Simulation summary

Calculations on a (100)-oriented Si3C2Ge surface (Imm2) (8.0 Å thin film) with DFT (PBEsol) yield an ionization energy of 5.2 eV.